First-principles data

[PBE0-D3(BJ)] the gas-phase reaction GaCl2(NiPr2) → GaHCl2 + iPrN=CMe2 (remark: not checked against measurements): Δ‡H at 298 K (one step) = 141.2 kJ/mol, ΔS‡ (298 K, 1 bar), one step = -6 J/(mol K)
[r²SCAN-D4//ωB97X-D3(BJ)] dissociative electron capture by Hf(NH2)4 in the gas phase giving Hf(NH2)3 + NH2⁻ (remark: not checked against measurements): thermochemical threshold at 0 K = 3.81 eV
[r²SCAN+rVV10] freestanding (101)-oriented tetragonal HfO2 (P42/nmc) thin film with a thickness of 6 cation layers, Miller indices refer to a 3.6 × 3.6 × 5.2 Å cell, 1×2 supercell, clean surfaces (remark: not checked against measurements; it may have no barrier to the lower form; only metastable): surface energy σ (mean of both faces) = 1.54 J/m2, ΔE vs. bulk monoclinic (P21/c) = 487.0 meV per cation, E − E_min (E_min: lowest energy found for this film) = 14 meV per cation, absolute vacuum-level difference between the two surfaces = 0.00 eV
[a collision-limit estimate on CCSD(T)//PBE0-D3(BJ)] the gas-phase reaction GeCl3(OtBu) → GeCl2(OtBu) + Cl (remark: not checked against measurements): common logarithm of an upper bound on the high-pressure-limit rate constant in s⁻¹ at 200 °C = -24.5, common logarithm of an upper bound on the high-pressure-limit rate constant in s⁻¹ at 300 °C = -17.2, common logarithm of an upper bound on the high-pressure-limit rate constant in s⁻¹ at 400 °C = -12.1
[transition-state theory on optB88-vdW//r²SCAN+rVV10] clean (111) surface of copper, TaCl5 adsorbed on a full inhibitor layer of butanethiol (bound by BuSH → C4H9S* + ½ H2; 6.1 per nm²), less one molecule per cell,, at a gas pressure of 10 Pa, in a 1.48 nm² simulation cell (remark: not checked against measurements; with estimated vibrations): common logarithm of the fraction of sites occupied by the intact molecule at equilibrium at 400 °C, disregarding reactions = -6.9
[r²SCAN+rVV10] bare TiN(100) slab, reaction HexSH → SH* + C6H13* (HexSH = hexanethiol), 1.16 nm² surface unit cell (remark: crowded by its periodic images): q_B(reacting Ti, TS) from Bader charge analysis = 1.90 e, q_B(reacting C, TS) from Bader charge analysis = -0.04 e, q_B(reacting S, TS) from Bader charge analysis = -0.43 e
[PBEsol ΔSCF on r²SCAN+rVV10 geometries] clean NiSi(010) (Pnma setting, b the shortest axis), surface Si atom (bonded to 4 Ni and Si, and to Cl of the adsorbate; 0.1 Å above the adsorbate-free surface's top heavy atom) beside reacted ClF3 (split into Cl (on Si) and 3 × F (on Si)), coverage = 0.89/nm2 (remark: its lab check passed, but had no case like this; the thin slab distorts; the surface is metastable, as it has a lower form; other products may be lower): Si 2p3/2 binding energy (referenced to the Fermi level, calibrated to one measured line) = 99.91 eV, Si 2p3/2 relative binding energy (substrate line set to zero) = 0.15 eV
[HSE] Si-site P complexed with H in the vicinity of the Si(001)–SiO2 interface, at a depth of 3.7 Å in the Si from interface 1 (remark: one site in one model): net spin moment of the cell at charge +2 = 0.00 μB
[r²SCAN on r²SCAN+rVV10 geometries] am-Al2O3 with a surface OH concentration of 7.2 per nm², surface Al atom (bonded to 5 O, and to O of the adsorbate; 1.8 Å below the adsorbate-free surface's top heavy atom) beside intact adsorbed Ti(OMe)4, coverage = 0.90/nm2 (remark: one small patch, and a learned potential made the glass; the surface is metastable, as it has a lower form): ground-state q_Bader(Al) = 2.52 e, q_Bader(Al) with the core hole (hole charge included) = 2.96 e
[r²SCAN+rVV10//rev-vdW-DF2] step in which adsorbed CH3C(C)CH3 and adsorbed O react to give adsorbed CH3C(C)CH2 and adsorbed OH on Mo(110) (remark: not checked against measurements): surface reaction energy ΔE, each adsorbate in its own cell = 0.39 eV
[LAK on r²SCAN geometries] In2O3 in the amorphous state, In atom (bonded to 6 O at 2.06 to 2.52 Å), quenched sample no. 4, free of defects (remark: such values missed their lab check, which had only other elements; a learned potential made the glass): QCC C_Q for In-115 = -194 MHz
[B3LYP-D4/C-PCM] second reaction intermediate for cleavage of the Si–N bond in Si(NH2)F2-NHSiH3 (silicon nitride cluster model) by OH⁻ in aqueous solution, 3 further explicit waters, etchant at 1 mol/L, associative path; at this point: adduct: distance between the central Si and the leaving N = 2.032 Å, d(Si–O) of the new bond = 1.642 Å, angle between the newly formed bond and the leaving-group bond = 92 °
[r²SCAN+rVV10] amorphous SiO2 film surface with an areal OH density of 4.1/nm², bis(ethylcyclopentadienyl)ruthenium adsorbed on a full inhibitor layer of tris(dimethylamino)(methyl)silane (bound by SiMe(NMe2)3 + H* → SiC5H15N2* + C2H7N; 1.4 per nm²), 1.45 nm² surface unit cell (remark: not checked against measurements; one patch of a glass that a learned potential made; the slab has a lower form): non-dissociative adsorption energy (negative if bound) = -0.90 eV
[dielectric-dependent range-separated hybrid r²SCAN] Na adsorbed on free-standing single-layer 2H-WSe2 (remark: depends on the cell's size; such values missed their lab check): (+/0) donor level above the valence band = 1.85 eV, (+/0) donor level below the conduction band = 0.73 eV, absolute (+1/0) transition level (vacuum level = 0) = -3.92 eV
[r²SCAN] rutile stannic oxide in P42/mnm, Sn-site Sb paired with a Sn vacancy defect, charge -3, atom: O with 2 Sn at 1.92 to 1.95 Å, 2.2 Å from the defect: O Bader charge q (ground state) = -1.24 e, change in O Bader charge relative to the perfect crystal = 0.05 e
[PBE0-D3(BJ)/SMD//B3LYP-D4] H3PO4-assisted hydrolysis of the Si–Ge bond in the SiGe cluster model SiH2(GeH3)-GeH3 in aqueous solution, direct mechanism with no adduct intermediate, 3 additional explicit waters, etchant concentration 1 mol/L (remark: this method missed its lab check; the change with temperature is unreliable; ωB97M-V's barriers for Ge and SiGe are far above those from measured etch rates): log10 of the Eyring rate constant per bond (s⁻¹) at 80 °C and 1 M etchant = -8.6, log10 of the Eyring rate constant per bond (s⁻¹) at 160 °C and 1 M etchant = -6.4
[r²SCAN] IGZO in P2/m, Ga-site Al paired with Ga-site Si, Ga and Zn ordered in rows, charge +1, C1 but nearly Cs symmetry, local vibrational mode: the 2nd highest of 6 (remark: its lab check passed, but had no case like this): ²⁸Si→³⁰Si isotope shift of the harmonic frequency for the defect's Si atom = -12.4 cm-1
[PBE0-D3(BJ)//ωB97X-D3(BJ)] gas-phase ion-pair formation e⁻ + ScH(vinyl)2 → Sc(vinyl)2⁺ + H⁻ + e⁻ (remark: not checked against measurements): thermochemical threshold at 0 K = 7.97 eV
[GGA-PBEsol] iridium in Fm-3m, densely packed, square-faceted A step on the (111) facet, 10-fold coordinated Ir atom (neighbors within 3.25 Å) on the stepped (335) surface with 8.6 Å wide terraces and unreconstructed single-layer steps: outward relaxation perpendicular to the vicinal surface relative to the bulk-terminated position = 0.06 Å, mean bond strain with respect to the bulk crystal = 0.0 %, centroid of the occupied d-projected DOS with respect to E_F = -3.28 eV
[r²SCAN] amorphous InZnO_x (In/Zn = 1/3), Zn atom (bonded to 3 O; to 4 O without the defect; 1.88 Å from the defect) at an O vacancy (charge 0; the missing O was bonded to 1 In and 3 Zn; nearest metals Zn at 1.7 Å, Zn at 1.9 Å, In at 2.2 Å, Zn at 2.4 Å and Zn at 3.1 Å) (remark: not checked against measurements; a learned potential made the glass; it may ionize in a larger cell; with the core hole its sign may differ): initial-state zinc 1s core-electron binding energy minus its mean value in the film without defects = 0.36 eV, initial-state chemical shift of the Zn 1s XPS binding energy from the same atom's defect-free value = 0.51 eV
[B3LYP-D4/C-PCM with no outer waters] [Ga(HO2)3(H2O)2] in aqueous solution, trigonal bipyramidal, singlet, ligand bound by 3 O, protonated at O ×3; ligand, in any protonation state: peroxide: bond length between Ga and the ligand O atom = 1.898 Å, shortest Ga–OH2 bond length = 2.053 Å, largest Ga–O_w bond distance = 2.067 Å
[DD-PBE0 on HSE06 geometries] 4H-silicon carbide, C-site F paired with a C vacancy defect, 4H polytype, charge 0, spin 1/2, on the quasi-cubic site of C and the quasi-cubic site of C, about C1 symmetry, nucleus: Si with 3 C at 1.88 to 1.96 Å and 1 Si at 2.43 Å, 2.96 Å from the atom with the most spin (remark: the isotropic part lacks core polarization): ²⁹Si a_iso = -55.4 MHz, anisotropic HF interaction constant b for ²⁹Si (defined by A∥ = a + 2b) = -3.19 MHz
[r²SCAN] titanium trialuminide in I4/mmm, Ti-site Cu, rich limits from the elemental reference phases or the onset of spontaneous vacancy formation, neglecting secondary compound phases (remark: not checked against measurements): E_sol(Cu), Ti-rich, μ_Cu = E_bulk(Cu) = 2.15 eV, E_sol(Cu), Al-rich, μ_Cu = E_bulk(Cu) = 0.42 eV
[PBEsol on HSE06 geometries] zinc blende gallium(III) arsenide in F-43m, Ga-site P, charge +1, spin 1/2, about C3v symmetry, nucleus: As with 4 Ga at 2.45 Å, 7.99 Å from the atom with the most spin, mean of 6 alike (remark: rough, as it's sensitive to the k-mesh; the isotropic part lacks core polarization; in a test radical the isotropic part was over 25% off the all-electron value): Fermi contact hyperfine constant of ⁷⁵As = 26.8 MHz, ⁷⁵As dipolar hyperfine coupling A_dip (A∥ = A_iso + 2A_dip) = 0.55 MHz